{"compound": "barium nickel hydride (Ba₂NiH₄)", "space_group": "I4/mmm", "method": "PET-OMat-S (machine-learned potential)", "volume per atom [Å^3/atom]": 17.6}
{"compound": "As₂OS₂", "space_group": "P1", "method": "DFT (LDA)", "conduction-band effective mass [m_0]": 0.36}
{"compound": "CdZnTe2", "space_group": "P3m1", "system": "As substituting for Te (next to 1 Cd and 3 Zn), 1 in 18", "method": "DFT-r2SCAN", "lattice parameter along the a axis [Å]": 4.429, "lattice parameter c [Å]": 7.378, "average distance from the impurity site to the 4 nearest atoms [Å]": 2.474, "change in cell volume per atom [%]": -1.601}
{"compound": "cadmium zinc selenide (Cd₂ZnSe₃)", "space_group": "P31m", "system": "(101̄0) surface plane, film thickness 12.6 Å", "method": "WC", "electron affinity χ [eV]": 4.20}
{"compound": "Cu2SiSSe2", "space_group": "Cmc21", "system": "(100) surface, 5.7 Å film", "method": "DFT-HSE06", "avg. NN distance rNN [Å]": 2.245, "film thickness (nucleus to nucleus) [Å]": 3.905, "shortest nearest-neighbor distance [Å]": 2.207}
{"compound": "CaAl2Te4", "space_group": "P4/nbm", "system": "(100) surface, 12.0 Å film", "method": "r2SCAN+D4", "remark": "doubtful: it includes the strain energy of another functional's geometry", "γ_surf [J/m^2]": 0.26}
{"compound": "NiAs-type baria", "system": "(112̄0) surface plane, film thickness 7.5 Å", "method": "HSEsol", "remark": "doubtful: it includes the strain energy of another functional's geometry", "γ_surf [J/m^2]": 0.53}
{"compound": "intermetallic NbRuCo", "system": "(112̄0)-oriented film, ~8 Å thick, outermost Co replaced by Al", "method": "optPBE-vdW", "electron work function [eV]": 4.38}